First-principles data

a single Co adatom on one layer of pseudomorphic Zn on Cu(111)
functional: transition-state theory on PBEsol with r2SCAN+rVV10's prefactor
remark: not checked against measurements; the added element's arrangement is assumed; only a scale, as the barrier is under 3 kT
adatom hop rate per path along the easy diffusion direction at 25 °C: 2.5e+11 s⁻¹
adatom hop rate per path along the easy diffusion direction at 100 °C: 4e+11 s⁻¹
adatom hop rate per path along the easy diffusion direction at 250 °C: 7e+11 s⁻¹
adatom hop rate per path along the easy diffusion direction at 400 °C: 9.5e+11 s⁻¹

a free-standing (-201) film of 6 cation layers cut from β (C2/m) Ga2O3, indexed on a 12.2 × 3.0 × 5.8 Å cell, 2×1 cell, with 1 × (3 O replaced by 2 N) on each face per 45 Å² cell
functional: PBEsol on r2SCAN+rVV10 geometries
remark: not checked against measurements
E$_{surf}$ (mean of both faces, relative to the crystal and free NH3 and H2O at 0 K): 2.08 J/m^2
energy relative to the bulk β (C2/m) phase and free NH3 and H2O at 0 K: 484.4 meV per cation
reaction energy per 3 O replaced by 2 N in the bare film, consuming NH$_3$ and releasing H$_2$O (negative if favorable): 3.253 eV
absolute electrostatic potential energy difference between the vacuum regions on either side of the slab: 0.00 eV

non-crystalline In–Ga–Zn oxide with [In]:[Ga]:[Zn] = 1:1:2, H atom (neighbours Zn at 1.71 Å (which has 3 O), In at 1.99 Å (5 O), In at 2.45 Å (4 O); nearest O at 2.61 and 2.65 Å) at an O vacancy holding one H (charge +1; as H on metal; the missing O was bonded to 2 In and 2 Zn; nearest metals Zn at 1.8 Å, In at 2.1 Å, In at 2.3 Å, Zn at 2.5 Å and In at 3.1 Å)
functional: LAK on r2SCAN geometries
remark: such values missed their lab check, which had only other elements; a learned potential made the glass
electric quadrupole coupling constant C_Q of the ²H nucleus: 0.043 MHz
electric-field-gradient (EFG) asymmetry η: 0.39

regular Si-O bond near the interface of orthorhombic Hf0.5Zr0.5O2(100) on amorphous SiO2, 0.6 Å into the amorphous SiO2 from interface 1, total charge 0, reaction: among the atoms of Si-O + H2O, a step that breaks Hf-O, Hf-O and O-H and forms Hf-O and O-H
functional: r2SCAN+rVV10
remark: one path at one site in one model; not checked against measurements
ΔE = E$_{final}$ − E$_{initial}$: 1.49 eV